DFT results

We ran HSE06 on a vanadium dopant on a Si site in 4H-SiC (4H polytype, charge 0, spin 1/2, on the quasi-cubic site of Si, about Cs symmetry, nucleus: Si with 4 C at 1.87 to 1.90 Å, 3.13 Å from the atom with the most spin, mean of 4 alike) (remark: the isotropic part lacks core polarization) and found that its smallest-magnitude principal value of the ²⁹Si hyperfine tensor is -21.5 MHz, its median-magnitude eigenvalue of A(²⁹Si) is -21.8 MHz and its silicon-29 hyperfine interaction along the principal axis of strongest coupling is -26.4 MHz.